{"compound": "cubic double perovskite Ba2YNbO6", "method": "DFT-r2SCAN", "remark": "doubtful", "mean electron effective mass [electron masses]": 0.71}
{"compound": "TiGe3O8", "space_group": "C2/m", "system": "+2% biaxial strain in the (010) plane", "method": "DFT-PBE", "mean electron effective mass [electron masses]": 1.20}